First-principles data

compound & theory & distance to the nearest Rh atom (at the step's foot) [Å] & Bader charge (at the step's foot) [e] & magnitude of its Hirshfeld spin moment (at the step's foot) [μB] \\
\hline
single In adatom at a close-packed step of Rh(100) & DFT (PBEsol) & 2.73 & 0.50 & 0.00 \\